Mg2GeSiN4 (space group Pmn21); r²SCAN+rVV10; magnetic moment per atom 0.0 μB/atom
orthorhombic MgSiSbP (space group I212121); r²SCANh; magnetic moment per atom 0.0 μB/atom
tetragonal FeSn4 (space group P4/mmm); r²SCAN; magnetic moment per atom 0.0 μB/atom
orthorhombic LaRu2GeN (space group Cmcm); r²SCAN; magnetic moment per atom 0.0 μB/atom
cubic RuGe53 (space group F-43m); r²SCANh; magnetic moment per atom 0.0 μB/atom
trigonal Li18Ta17TcO36 (space group P3m1); r²SCAN (remark: the magnetic order is undecided); magnetic moment per atom 0.0 μB/atom
rhombohedral TiSn(BO3)2 (space group R-3); r²SCAN; magnetic moment per atom 0.0 μB/atom
BaSrInSbO6 (space group F-43m); r²SCAN; magnetic moment per atom 0.0 μB/atom